First-principles data

Co at the Σ11 (113)[1-10] STGB of Ir (fcc), replacing Ir, 1.17 solute atoms per nm² | r²SCAN + Landauer transport (remark: this method missed its lab check on pure metals' clean boundaries; what a magnetic solute adds depends strongly on the functional; may not be converged) | specific resistance of the spin-up channel: 0.689 fΩ m² | spin-down specific resistance: 0.627 fΩ m²
Σ51 (551)[1-10] symmetric tilt grain boundary in rock-salt TiN | LDA + Landauer transport (remark: the same calculation in r2SCAN missed its lab check on pure metals' clean boundaries; its magnetic state is unsure) | specific resistance of the spin-up channel: 1.07 fΩ m² | spin-down specific resistance: 1.07 fΩ m²